DFT results

Formula  Space group  System  Functional  Result
AlGaInSb<sub>3</sub>  Imm2, orthorhombic  Al-site vacancy, Δμ at the growth limit of lowest defect ΔH<sub>f</sub>  r²SCAN+rVV10 with HSE06 band edges  formation energy with the Fermi level at midgap 1.73 eV
hexagonal BN  -  N-site vacancy neighboring Al incorporated on the B sublattice  HSE06 hybrid DFT  μ<sub>spin</sub>(q = +1) 0 μB; μ<sub>spin</sub>(q = 0) 1 μB